SiO2 (silicon(IV) oxide) in C2, Al atom occupying a Si lattice site (AlSi) (site 3 of 4), with 25% aluminum | DFT (PBEsol) | a 7.988 Å | b-axis length 12.12 Å | unit-cell edge length c 4.945 Å | average distance from the dopant site to its 4 nearest neighbors 1.748 Å | relative change in volume per atom 6.276 %
chalcopyrite copper indium selenide, Ti atom occupying an In lattice site (TiIn), sublattice concentration 1/8 | DFT (PBEsol) | ΔE_sub -0.47 eV
Cs5Cl3Br2 in Cmmm, neutral Br vacancy, 30-atom cell | DFT (PBEsol) (remark: doubtful) | net magnetic moment of the simulation cell (spin only) 1.001 μ_B
α-tungsten monoboride | PET-OMAD-S (machine-learned potential) | ΔEf -0.41 eV per atom; vs lab value: formation enthalpy -0.343 eV/atom (tetragonal, 298 K)
ordered Al0.5Ga0.5H3 in Imma, Hg atom occupying an Al lattice site (HgAl), sublattice concentration 1/4 | MACE-MPA-0+D3(BJ) (machine-learned potential) | ΔE_sub 2.70 eV
AuPt (11-20) in P-6m2, 8.3 Å thick | r2SCAN meta-GGA (remark: doubtful) | electronic density of states near the Fermi level (within about 0.2 eV) 0.736 states/eV per atom
Y3Na3Se5S in Cm | DFT (PBEsol) | bulk modulus B 42 GPa
Hf2Al3 in Fdd2, neutral Al vacancy (11-fold site), 30-atom cell, Hf-rich | r2SCAN meta-GGA | formation energy E_f 1.74 eV